DFT results

At the r²SCAN level, cation–anion codoped Pca2₁ ZrO2 (Ta on 6.25% of cation sites, N on 3.12% of anion sites) (σ = 0, Zr30Ta2O62N2 SQS (one configuration), lowest path found for P reversal of 32 f.u., no constraint on the path) (remark: not checked against measurements) shows a switching barrier of 40.1 meV per formula unit.